Calculations on WSrBa₂O₆ (C2/m) with AM05 (remark: doubtful: it includes the strain energy of another functional's geometry) yield an energy of mixing from Ba3WO6 and Sr3WO6 in the C2/m structure of -53.43 meV/atom.